Calculated properties

[HSE06 on r2SCAN geometries] Mg1 O1 [Fm-3m], cation-centered coherent twin boundary (CTB) on (111), spacing between periodic images d = 30 Å (remark: not checked against measurements): computed bandgap narrowing = 0.513 eV, valence-band offset relative to the perfect crystal (positive when the edge is higher) = 0.012 eV, conduction band offset relative to the perfect crystal (positive upward) = -0.501 eV, computed bandgap of the fault-free crystal = 6.539 eV
[TASK on r2SCAN geometries] Al1 N1 [P6_3mc], (10-10) inversion domain boundary with the IDB* structure, spacing between periodic images d = 30 Å (remark: not checked against measurements): computed bandgap narrowing = 0.085 eV, valence-band offset relative to the perfect crystal (positive when the edge is higher) = 0.075 eV, conduction band offset relative to the perfect crystal (positive upward) = -0.010 eV
[HSE06 on r2SCAN geometries] Cd1 Te1 [F-43m], three-layer twin on (111), two interfaces together, periodic repeat of 57 Å (remark: not checked against measurements; a shift away from the gap comes only from the repetition): computed bandgap narrowing = -0.005 eV, valence-band offset relative to the perfect crystal (positive when the edge is higher) = 0.002 eV, conduction band offset relative to the perfect crystal (positive upward) = 0.006 eV
[TASK on r2SCAN geometries] C1 Si1 [F-43m], intrinsic SF on (111), ε_∥ = −2% (biaxial, in-plane, tension positive), repeat distance 51 Å (remark: not checked against measurements; a shift away from the gap comes only from the repetition; not converged with the faults' spacing): computed bandgap narrowing = 0.025 eV, valence-band offset relative to the perfect crystal (positive when the edge is higher) = 0.059 eV, conduction band offset relative to the perfect crystal (positive upward) = 0.034 eV